Calculated properties

Mo₃N₂ (R3̄c) was studied in DFT-PBEsol, where its lowest q = 0 optical phonon frequency ν_opt (minus sign if imaginary) equals 142.2 cm^-1.
Within DFT-HSE06, a (100) slab of Ag₂InBS₄ (I4̄) (d_slab = 13.9 Å) is found to have an electron affinity χ of 3.48 eV.
A sodium atom occupying a strontium lattice site (Na_Sr) in SrAl₄O₇ (C2/c) (1/4 substitution) was studied in DFT-HSE06, where its calculated largest spacing between adjacent energy levels near the Fermi level equals 4.010 eV, its calculated energy gap between occupied and unoccupied states equals 1.912 eV, its net μ_spin per cell equals 1 μB and its largest local magnetic moment (spin contribution) equals 0.589 μB. In the lab, SrAl4O7 (C2/c) shows an optical gap of 5.11 eV (powder, doped with 15% Dy3+, combustion synthesis, UV absorption).
FeCoZn (I4mm) was studied in DFT-r2SCAN, where its density of states N(E) averaged over approximately EF ± 0.2 eV equals 0.647 states/eV per atom, its Fermi velocity averaged over the Fermi surface equals 3.812 10⁵ m/s, its spin polarisation in the vicinity of the Fermi level equals -54.14 % and its largest local magnetic moment (spin contribution) equals 3.016 μB.
Within DFT-HSE06, an iridium atom occupying a platinum lattice site (Ir_Pt) (next to 3 Pd and 9 Pt) in Pt₆Pd₂Cu (P6̄m2) (4.17% Ir doping) (remark: doubtful) is found to have a density of states N(E) averaged over approximately EF ± 0.4 eV of 0.826 states/eV per atom.
Within r2SCAN+rVV10, a (110) slab of CsLiSeO₄ (F4̄3m) (d_slab = 8.6 Å) is found to have a calculated band-gap energy of 4.39 eV.
Mn₂Fe₉Co (P6̄m2) was studied in SevenNet-l3i5 (machine-learned potential) (remark: not the ground state), where its bulk modulus B0 equals 297 GPa.
A (110) slab of MgNi₂Al (Fm3̄m) (d_slab = 10.3 Å) was studied in DFT-PBEsol, where its work function Φ equals 4.33 eV.
A (001) slab of BaCaPt (P4/nmm) (d_slab = 16.1 Å) was studied in DFT-PBEsol, where its work function Φ equals 2.56 eV.
A (100) slab of TaW (P1̄) (d_slab = 10.5 Å) was studied in EAM (force field), where its surface formation energy equals 2.63 J/m2.
Within r2SCAN+SOC, Zr substituting for Ta in TiTaV2Ge2 (P4mm) (1 in 4) is found to have a substitution energy E_sub of -0.81 eV.
A (100)-cut slab of Y₂IrSi₂ (slab thickness of about 13 Å, indexed in the ordered cell, Y atoms nearest the surface replaced with La) was studied in DFT-r2SCAN, where its work function Φ equals 2.81 eV.
A neutral zirconium vacancy (V_Zr) (13-fold site) in Zr₆MnSn₂ (P6̄2m) (supercell size: 27 atoms) was studied in DFT-PBEsol, where its density of states N(E) averaged over approximately EF ± 0.4 eV equals 1.042 states/eV per atom.
Within DFT (LDA), an oxygen atom occupying a carbon lattice site (O_C) in Ti₂C (I4₁/amd) (1/8 substitution) (remark: doubtful: it includes the strain energy of another functional's geometry) is found to have a substitution energy E_sub of -4.22 eV.
BeAg2SnS4 (I-4) was studied in DFT-PBEsol, where its lowest q = 0 optical phonon frequency ν_opt (minus sign if imaginary) equals 35.51 cm^-1.
A nitrogen atom occupying a sulfur lattice site (N_S) (site 1 of 3) in In₅Ga₃Se₅S₃ (P3m1) (1/9 substitution) was studied in rVV10 (remark: doubtful), where its net μ_spin per cell equals 0.237 μB and its largest local magnetic moment (spin contribution) equals 0.075 μB.